IrCu(100) in No. 12, 17.1 Å film by PET-OMAD-S (machine-learned potential) -> surface energy per unit area 1.92 J m-2
BaPt₃(101̄0) in No. 166, 5.2 Å film by HSE12s (remark: doubtful: it includes the strain energy of another functional's geometry) -> surface energy per unit area 1.33 J m-2